First-principles data

Q: What does DFT-PBEsol give for Au4CuAgSn6 (space group P3m1) (+1% uniaxial deformation along [0001])?
A: The density of states within about 0.4 eV of the Fermi level is 0.343 states/eV per atom and the uniaxial stress, positive in tension is 1.286 GPa.

Task: estimate the vdW-DF-cx result for Sn2Si4C5Ge (space group Pm) (-2.4% uniaxial strain along [100]).
Answer: density of states within about 0.4 eV of the Fermi level 0.095 states/eV per atom

Task: estimate the DFT-PBEsol result for Be3MnAu3Hg (space group R3) (+3% biaxial strain in the (0001) plane, other dimensions held).
Answer: density of states within about 0.4 eV of the Fermi level 0.353 states/eV per atom, largest spin moment on one atom 3.792 μB and mean in-plane stress, positive in tension 7.213 GPa

Task: estimate the PBE+D3(BJ) result for Ti2SnMoS8 (space group P3m1).
Answer: density of states within about 0.4 eV of the Fermi level 0.307 states/eV per atom

Task: estimate the RPBE result for FeCo2NiAl8 (space group P4/mmm) (at 4 GPa).
Answer: density of states within about 0.4 eV of the Fermi level 0.586 states/eV per atom

Q: What does SCAN give for Ru2Pd3Si10 (space group I4/mmm)?
A: The density of states within about 0.4 eV of the Fermi level is 0.295 states/eV per atom.

Q: What does DFT-PBEsol give for Nb3Mn8Al (space group P3m1)?
A: The density of states within about 0.4 eV of the Fermi level is 1.242 states/eV per atom, the spin polarisation near the Fermi level is 1.23 % and the largest spin moment on one atom is 0.926 μB.

Task: estimate the DFT-PBE result for Ta2C (space group Pbcn).
Answer: density of states within about 0.4 eV of the Fermi level 0.358 states/eV per atom